Simulation summary

r²SCAN gives W4Mo (No. 87) an energy width of the hyperbolic regime of 0.00 eV, a C* (CIE L*C*h) of 3, a perceptual lightness L* of 79.7, an a* of -2, a CIELAB yellow-blue coordinate b* of 3 and a minimum plasma energy over polarizations of 7.33 eV.
r²SCAN gives NaCl-type zirconium monoarsenide an energy width of the hyperbolic regime of 0.00 eV, a C* (CIE L*C*h) of 4, a perceptual lightness L* of 68.3, an a* of -3, a CIELAB yellow-blue coordinate b* of -3 and a minimum plasma energy over polarizations of 6.13 eV.
r2SCAN+rVV10 predicts that Cu5Sn2Te7 (No. 5) has an energy width of the hyperbolic regime of 0.00 eV, a C* (CIE L*C*h) of 4, a perceptual lightness L* of 60.5, an a* of 1, a CIELAB yellow-blue coordinate b* of -4 and a minimum plasma energy over polarizations of 2.10 eV.
r2SCAN+rVV10 predicts that La3GaO (No. 221) has an energy width of the hyperbolic regime of 0.00 eV, a C* (CIE L*C*h) of 4, a perceptual lightness L* of 82.4, an a* of 4, a CIELAB yellow-blue coordinate b* of 0.0 and a minimum plasma energy over polarizations of 4.02 eV.
r²SCAN gives Hf3N (No. 167) an energy width of the hyperbolic regime of 0.00 eV, a C* (CIE L*C*h) of 1, a perceptual lightness L* of 75, an a* of -1, a CIELAB yellow-blue coordinate b* of 1 and a minimum plasma energy over polarizations of 2.55 eV.
r²SCAN gives V2Mn3Al (Cmmm) an energy width of the hyperbolic regime of 0.00 eV, a C* (CIE L*C*h) of 2, a perceptual lightness L* of 76, an a* of -1, a CIELAB yellow-blue coordinate b* of -1 and a minimum plasma energy over polarizations of 3.76 eV.
r2SCAN+rVV10 predicts that NiAs-type beryllium telluride has an energy width of the hyperbolic regime of 0.00 eV, a C* (CIE L*C*h) of 15, a perceptual lightness L* of 79, an a* of -10, a CIELAB yellow-blue coordinate b* of 10 and a minimum plasma energy over polarizations of 2.16 eV.
r²SCAN predicts that C15 HfW2 (No. 227) has an energy width of the hyperbolic regime of 0.00 eV, a C* (CIE L*C*h) of 3, a perceptual lightness L* of 81, an a* of 1, a CIELAB yellow-blue coordinate b* of -3 and a minimum plasma energy over polarizations of 4.62 eV.
r²SCAN gives Co3Al2B2 (Cmmm) an energy width of the hyperbolic regime of 0.00 eV, a C* (CIE L*C*h) of 3, a perceptual lightness L* of 71, an a* of 0.00, a CIELAB yellow-blue coordinate b* of 3 and a minimum plasma energy over polarizations of 3.02 eV.
r²SCAN predicts that Mo4BeC2 (No. 63) has an energy width of the hyperbolic regime of 0.00 eV, a C* (CIE L*C*h) of 6, a perceptual lightness L* of 80, an a* of -1, a CIELAB yellow-blue coordinate b* of 6 and a principal plasma energy ratio ħω_p,mid/ħω_p,max of 0.84.
r2SCAN+rVV10 gives CaMgBi (No. 129) an energy width of the hyperbolic regime of 0.00 eV, a C* (CIE L*C*h) of 10, a perceptual lightness L* of 64, an a* of 3, a CIELAB yellow-blue coordinate b* of -9 and a minimum plasma energy over polarizations of 3.34 eV.
r²SCAN gives ZrNbN2 (P4/mmm) an energy width of the hyperbolic regime of 0.00 eV, a C* (CIE L*C*h) of 13, a perceptual lightness L* of 93, an a* of -2, a CIELAB yellow-blue coordinate b* of 13 and a minimum plasma energy over polarizations of 8.86 eV.
r²SCAN predicts that TbMn4Al8 (No. 139) has an energy width of the hyperbolic regime of 0.00 eV, a C* (CIE L*C*h) of 3, a perceptual lightness L* of 79.1, an a* of -1, a CIELAB yellow-blue coordinate b* of 2 and a minimum plasma energy over polarizations of 2.37 eV.
r²SCAN gives ScHfPd6 (No. 194) an energy width of the hyperbolic regime of 0.00 eV, a C* (CIE L*C*h) of 6, a perceptual lightness L* of 79.6, an a* of -2, a CIELAB yellow-blue coordinate b* of -5 and a minimum plasma energy over polarizations of 3.71 eV.
r2SCAN+rVV10 gives YScZn (Pnma) an energy width of the hyperbolic regime of 0.00 eV, a C* (CIE L*C*h) of 1, a perceptual lightness L* of 76, an a* of 1, a CIELAB yellow-blue coordinate b* of 0.0 and a solar absorptivity of a planar surface of 45 %.
r²SCAN predicts that Zr4Ga2S (No. 55) has an energy width of the hyperbolic regime of 0.00 eV, a C* (CIE L*C*h) of 1, a perceptual lightness L* of 75.2, an a* of -1, a CIELAB yellow-blue coordinate b* of 0.0 and a minimum plasma energy over polarizations of 2.23 eV.
r²SCAN gives ScCoGa5 (No. 123) an energy width of the hyperbolic regime of 0.00 eV, a C* (CIE L*C*h) of 5, a perceptual lightness L* of 78.2, an a* of -1, a CIELAB yellow-blue coordinate b* of -5 and a minimum plasma energy over polarizations of 3.70 eV.
r2SCAN+rVV10 predicts that AlZr6N4 (No. 63) has an energy width of the hyperbolic regime of 0.00 eV, a C* (CIE L*C*h) of 5, a perceptual lightness L* of 76, an a* of 4, a CIELAB yellow-blue coordinate b* of 1 and a minimum plasma energy over polarizations of 2.33 eV.
r2SCAN+rVV10 gives In2BiAs (P-4m2) an energy width of the hyperbolic regime of 0.00 eV, a C* (CIE L*C*h) of 0.0, a perceptual lightness L* of 68, an a* of 0.00, a CIELAB yellow-blue coordinate b* of 0.1 and a solar absorptivity of a planar surface of 59 %.
r2SCAN+rVV10 gives Ti3ZnN (No. 63) an energy width of the hyperbolic regime of 0.00 eV, a C* (CIE L*C*h) of 4, a perceptual lightness L* of 77, an a* of 3, a CIELAB yellow-blue coordinate b* of 3 and a minimum plasma energy over polarizations of 1.75 eV.
r²SCAN gives Ta3Ir4Al (No. 123) an energy width of the hyperbolic regime of 0.00 eV, a C* (CIE L*C*h) of 4, a perceptual lightness L* of 75.6, an a* of -3, a CIELAB yellow-blue coordinate b* of -3 and a minimum plasma energy over polarizations of 5.83 eV.
r²SCAN predicts that MgZrBi (P4/nmm) has an energy width of the hyperbolic regime of 0.00 eV, a C* (CIE L*C*h) of 3, a perceptual lightness L* of 77, an a* of -3, a CIELAB yellow-blue coordinate b* of 1 and a minimum plasma energy over polarizations of 4.06 eV.
r²SCAN gives Ti2In2N (R-3m) an energy width of the hyperbolic regime of 0.00 eV, a C* (CIE L*C*h) of 2, a perceptual lightness L* of 79.8, an a* of -2, a CIELAB yellow-blue coordinate b* of -1 and a minimum plasma energy over polarizations of 2.50 eV.
r2SCAN+rVV10 gives Ni8Ge2B3 (Pmmn) an energy width of the hyperbolic regime of 0.00 eV, a C* (CIE L*C*h) of 8, a perceptual lightness L* of 80, an a* of -2, a CIELAB yellow-blue coordinate b* of 8 and a minimum plasma energy over polarizations of 2.62 eV.